DFT results

When Be/O co-substituted wurtzite Al0.67Sc0.33N (2.08% of cation sites Be, 2.08% of anion sites O) (zero stress, single Al31Sc16BeN47O SQS, lowest-energy unconstrained switching path found, 48 f.u. reversed) is calculated with r²SCAN (remark: not checked against measurements), the polarization switching barrier is 62.8 meV per formula unit. We ran HSE06 on r²SCAN+rVV10 geometries on scandium-doped wurtzite AlN (25% of cation sites) ((0001) film, +2% biaxial strain, Al36Sc12N48 SQS cell, homogeneous polarization switching via the h-BN-like structure) (remark: not checked against measurements) and found that its polarization switching barrier is 154.7 meV per formula unit. We ran GGA-PBEsol on the polar Pca2₁ phase of HfO2 with 6.25 cat.% La and 3.12 cat.% W (zero stress, single Hf29La2WO64 SQS, lowest-energy unconstrained switching path found, 32 f.u. reversed) (remark: not checked against measurements) and found that its polarization switching barrier is 36.8 meV per formula unit. When polar orthorhombic (Pca21) Hf0.5Zr0.5O2 with Al on 3.12% of the cation sites, Y on 3.12% of the cation sites and compensating vacancies on 1.56% of the O sites (stress-free, one quasi-random Hf15Zr15AlYO63 cell, uniform polarization reversal with oxygen crossing the cation planes, through Pbcm) is calculated with r²SCAN+rVV10 (remark: not checked against measurements), the polarization switching barrier is 134.4 meV per formula unit, the relative energy of the reversed state (initial state = 0, dopants not redistributed) is 0.3 meV per formula unit and the switched charge density along c divided by two (P_s) is 70.3 μC cm⁻². When wurtzite GaN with B on 16.7% of the cation sites (stress-free, one quasi-random Ga40B8N48 cell, lowest unconstrained path found for polarization reversal in 48 formula units) is calculated with DFT-LDA (remark: not checked against measurements), the polarization switching barrier is 116.2 meV per formula unit. When yttrium-doped wurtzite GaN (50% of cation sites) (zero stress, one Ga24Y24N48 SQS supercell, coherent switching path through the planar layered-hexagonal structure) is calculated with r²SCAN (remark: not checked against measurements), the polarization switching barrier is 149.4 meV per formula unit and the relative energy of the reversed state (initial state = 0, dopants not redistributed) is 12.8 meV per formula unit. When polar orthorhombic (Pca21) ZrO2 with Sc on 6.25% of the cation sites and compensating vacancies on 1.56% of the O sites ((111) film at 0% biaxial strain, one quasi-random Zr30Sc2O63 cell, uniform polarization reversal with oxygen crossing the cation planes, through Pbcm) is calculated with HSE06 on r²SCAN+rVV10 geometries (remark: not checked against measurements), the polarization switching barrier is 163.8 meV per formula unit. We ran DFT-LDA on lanthanum-doped wurtzite Al0.75Sc0.25N (16.7% of cation sites) ((0001) film, ε_xx = ε_yy = +1%, single SQS cell (Al28Sc12La8N48), lowest unconstrained switching pathway found, 48 f.u. switched) (remark: not checked against measurements) and found that its polarization switching barrier is 31.0 meV per formula unit. We ran r²SCAN on yttrium- and silicon-doped Pca2_1 HfO2 with the two dopants on 12.5% and 6.25% of the cation sites respectively and 3.12% of the O sites vacant for charge compensation (zero stress, single Hf26Y4Si2O62 SQS, lowest-energy unconstrained switching path found, 32 f.u. reversed) (remark: not checked against measurements; the polar phase is strongly distorted) and found that its polarization switching barrier is 114.0 meV per formula unit. When polar orthorhombic (space group No. 29) HfO2 with Si on 3.12% of cation sites and uncompensated V_O on 3.12% of the O sublattice (mechanically free, single SQS configuration Hf31SiO62, uniform polarization flip, spacer layers turn polar and polar layers turn into spacers) is calculated with r²SCAN+rVV10 (remark: not checked against measurements), the polarization switching barrier is 71.6 meV per formula unit, the relative energy of the reversed state (initial state = 0, dopants not redistributed) is 36.3 meV per formula unit and the switched charge density along c divided by two (P_s) is 49.6 μC cm⁻². We ran GGA-PBEsol on polar orthorhombic (Pca21) Hf0.5Zr0.5O2 with Ge on 6.25% of the cation sites ((001) film at -1% biaxial strain, one quasi-random Hf15Zr15Ge2O64 cell, uniform polarization reversal through the tetragonal structure) (remark: not checked against measurements) and found that its polarization switching barrier is 37.6 meV per formula unit, its relative energy of the reversed state (initial state = 0, dopants not redistributed) is 9.1 meV per formula unit and its switched charge density along c divided by two (P_s) is 49.8 μC cm⁻². We ran HSE06 on r²SCAN+rVV10 geometries on polar orthorhombic (Pca21) HfO2 with Sr on 3.12% of the cation sites and compensating vacancies on 1.56% of the O sites ((111) film at -1% biaxial strain, one quasi-random Hf31SrO63 cell, uniform polarization reversal through the tetragonal structure) (remark: not checked against measurements; the tetragonal structure is distorted) and found that its polarization switching barrier is 59.1 meV per formula unit. When indium-doped wurtzite Ga0.75Sc0.25N (8.33% of cation sites) (zero stress, one Ga32Sc12In4N48 SQS supercell, coherent switching path through the planar layered-hexagonal structure) is calculated with HSE06 on r²SCAN+rVV10 geometries (remark: not checked against measurements), the polarization switching barrier is 269.5 meV per formula unit. We ran r²SCAN+rVV10 on polar orthorhombic (Pca21) ZrO2 with Si on 6.25% of the cation sites ((001) film at -1% biaxial strain, one quasi-random Zr30Si2O64 cell, lowest unconstrained path found for polarization reversal in 32 formula units) (remark: not checked against measurements; the path passes a structure below both polar states) and found that its polarization switching barrier is 3.7 meV per formula unit. When lanthanum- and cerium-doped Pca2_1 ZrO2 with the two dopants on 6.25% and 3.12% of the cation sites respectively and 1.56% of the O sites vacant for charge compensation (zero stress, single Zr29La2CeO63 SQS, homogeneous polarization switching via Pbcm, O ions crossing the cation planes) is calculated with GGA-PBEsol (remark: not checked against measurements), the polarization switching barrier is 123.6 meV per formula unit, the relative energy of the reversed state (initial state = 0, dopants not redistributed) is -0.9 meV per formula unit and the switched charge density along c divided by two (P_s) is 68.7 μC cm⁻². When Ce-alloyed polar Pca2₁ Hf0.5Zr0.5O2 with Ce on 18.8% of cation sites (zero stress, single Hf13Zr13Ce6O64 SQS, homogeneous polarization switching via the tetragonal phase) is calculated with r²SCAN+rVV10 (remark: not checked against measurements), the polarization switching barrier is 24.1 meV per formula unit, the relative energy of the reversed state (initial state = 0, dopants not redistributed) is 2.2 meV per formula unit and the switched charge density along c divided by two (P_s) is 44.6 μC cm⁻².